DFT results

Q: What does r2SCAN+rVV10 give for In₂O₃ (100) with a 4H SiC (112̄0) overlayer?
A: The work per unit area to separate the interface into two free surfaces is 1.97 J m⁻² and the interfacial dipole shift is 0.30 eV.

Q: What does DFT-r2SCAN give for the 197Au Mössbauer spectrum of Au1 Pd2 Sr3 in Cmmm?
A: The Au quadrupole splitting is -0.16 mm/s, the EFG Vzz (Au) is -1.38 ×10²¹ V/m² and the asymmetry parameter η of the Au EFG tensor is 0.73.

Q: What does r2SCAN with HSE06 band edges give for a sulfur-on-fluorine substitution in Ba2 F2 O9 Ti4 in C2/m (in the growth limit that most favours this defect) (remark: further charges may be stable)?
A: The formation energy at the VBM for charge state +1 is 0.25 eV.

Q: What does DFT-r2SCAN give for Al3 Ir1 Sc4 in Pmmm?
A: The EFG Vzz (Ir) is -12.9 ×10²¹ V/m², the asymmetry parameter η of the Ir EFG tensor is 0.84, the magnitude of CQ(Ir) is 254 MHz and the highest nuclear quadrupole resonance frequency of iridium is 141 MHz.

Q: What does DFT-r2SCAN give for WPt5Cu2 in I4/mmm?
A: The magnitude of CQ(Cu) is 0.272 MHz and the highest nuclear quadrupole resonance frequency of copper is 0.136 MHz.

Task: estimate the r2SCAN with spin–orbit coupling result for Al1 Co1 Zr4 in P4/mcc.
Answer: magnetic anisotropy constant K -0.14 MJ/m³ and magnetocrystalline anisotropy energy -0.10 meV per magnetic atom

Task: estimate the DFT-r2SCAN result for Ce1 Mg1 Pd1 in P6̄2m.
Answer: ε2 at 0.5 eV excluding the intraband (Drude) term 87, ε2 at 0.75 eV excluding the intraband (Drude) term 51, ε2 at 1 eV excluding the intraband (Drude) term 31, ε2 at 1.25 eV excluding the intraband (Drude) term 25, ε2 at 1.5 eV excluding the intraband (Drude) term 23 and ε2 at 2 eV excluding the intraband (Drude) term 13

Q: What does DFT-r2SCAN give for Ba1 Fe2 O6 Sr1 in P4/mmm?
A: The Curie temperature (Tc) is 378 K, the mean-field estimate of the ordering temperature is 739 K, the paramagnetic Curie temperature θp is 739 K and the magnon bandwidth W is 227 meV.

Q: What does HSE06 with spin–orbit coupling give for the In₀.₁₈₇₅Al₀.₈₁₂₅N/In₀.₀₆₂₅Al₀.₆₈₇₅Ga₀.₂₅N interface, coherently strained to (101̄0)-oriented GaN (remark: this method failed a lab check: barrier for holes)?
A: The valence-band offset (In₀.₁₈₇₅Al₀.₈₁₂₅N minus In₀.₀₆₂₅Al₀.₆₈₇₅Ga₀.₂₅N) is -0.016 eV.

Q: What does r2SCAN with spin–orbit coupling give for Co1 Fe2 Mn1 in I4/mmm?
A: The magnetic anisotropy constant K is 2.35 MJ/m³, the magnetocrystalline anisotropy energy is 0.17 meV per magnetic atom, the magnetocrystalline anisotropy field μ₀H_A is 8.6 T, the magnetic hardness parameter is 2.51 and the BH_max limit is 93 kJ/m³.

Task: estimate the r2SCAN with spin–orbit coupling result for Cr1 Ni2 Ru1 in Pmmn.
Answer: chromium orbital moment m_orb for S ∥ a -0.008 μB, ruthenium orbital moment m_orb for S ∥ a 0.052 μB, Cr orbital moment for magnetization along the b axis 0.000 μB, Ni orbital moment for magnetization along the b axis 0.011 μB and Ru orbital moment for magnetization along the b axis 0.047 μB

Q: What does r2SCAN with spin–orbit coupling give for Co1 Fe1 Si1 in P6̄2m?
A: The magnetic anisotropy constant K is 0.71 MJ/m³, the magnetocrystalline anisotropy energy is 0.075 meV per magnetic atom, the magnetocrystalline anisotropy field μ₀H_A is 1.7 T, the magnetic hardness parameter is 0.89 and the BH_max limit is 222 kJ/m³.

Q: What does r2SCAN+rVV10 give for a neutral ruthenium vacancy in Ag1 F7 Ru1 in P2₁/c (Ru-rich chemical potentials)?
A: The formation energy of the unrelaxed defect is 15.35 eV.

Q: What does r2SCAN with spin–orbit coupling give for Ba1 Sb2 in P2₁/m (remark: The undoped crystal's own electrons and holes change the coefficient by 10 μV/K or more up to 10²⁰ per cm³ at 300 K, up to 10²⁰ at 600 K and up to 10²⁰ at 900 K, and the second set's often at heavier doping and lower temperature too. Those values, of which some even have their sign reversed, hang on the overlap, and on giving electrons and holes the same relaxation time. r2SCAN can close a real gap)?
A: The undoped Seebeck coefficient at 300 K in the density-of-states scattering model is 18 uV/K.

Task: estimate the DFT-r2SCAN result for the 197Au Mössbauer spectrum of Au1 Ba1 Ga2 In1 in Imm2.
Answer: Au quadrupole splitting -0.83 mm/s, EFG Vzz (Au) -7.80 ×10²¹ V/m² and asymmetry parameter η of the Au EFG tensor 0.13

Q: What does HSE06 with spin–orbit coupling give for free carriers (electrons) in As1 Be2 P3 Sn2 in C2?
A: The thermopower at 900 K for a doping level of 1e+18 cm⁻³ is -630 uV/K, the thermopower at 900 K for a doping level of 1e+19 cm⁻³ is -433 uV/K, the thermopower at 900 K for a doping level of 1e+20 cm⁻³ is -246 uV/K and the thermopower at 900 K for a doping level of 1e+21 cm⁻³ is -119 uV/K.

Q: What does r2SCAN+rVV10 with HSE06 band edges give for NbP (001) on orthorhombic BiVO₄ (010) (remark: this method failed a lab check: a barrier's change between two metals on one substrate)?
A: The Schottky barrier to the conduction band is 0.52 eV.

Q: What does DFT-r2SCAN give for Au3 Ca4 Pt1 in Pmm2?
A: The EFG Vzz (Pt) is -11.4 ×10²¹ V/m² and the asymmetry parameter η of the Pt EFG tensor is 0.79.

Task: estimate the DFT-r2SCAN result for C40 niobium disilicide (NbSi2) in P6₂22.
Answer: entropy of lattice vibrations at 50 K 1.2 J/(mol K)

Task: estimate the DFT-r2SCAN result for the 193Ir Mössbauer spectrum of Y3IrAl3Sn2 in P-62m.
Answer: Ir quadrupole splitting 0.15 mm/s, EFG Vzz (Ir) 0.95 ×10²¹ V/m² and asymmetry parameter η of the Ir EFG tensor 0.00

Q: What does r2SCAN with spin–orbit coupling give for As1 Ca4 O1 Sb1 in I4mm?
A: The intrinsic carrier conc. (T = 600 K) is 4.3e+13 per cm³.

Task: estimate the r2SCAN+rVV10 result for Ba5 Ga2 N4 in Cmce.
Answer: E_f -0.65 eV/atom

Task: estimate the DFT-r2SCAN result for Hg2 O6 Rb2 Te1 in C2/m.
Answer: EFG Vzz (Hg) 31.8 ×10²¹ V/m² and asymmetry parameter η of the Hg EFG tensor 0.40

Task: estimate the r2SCAN+rVV10 result for Fd-3m C(110) on P21/m ZrS3(001).
Answer: work per unit area to separate the interface into two free surfaces 0.60 J m⁻² and interfacial dipole shift -0.01 eV